## thermal ALD of Mo on Mo(110) from Mo(PF3)6, then HI, then H2, doses: 10 Pa for 2 s then 100 Pa for 10 s then 100 Pa for 10 s, with 5 s purges
a mean-field microkinetic model on rev-vdW-DF2 (worse than guessing on published processes) results
remark: this model missed its lab check; no growth of Mo, with solid MoI2 favoured; that may be false, as this functional puts deposition too far uphill
net Mo gain per ALD cycle at a substrate temperature of 100 °C: 0.00 atoms/nm²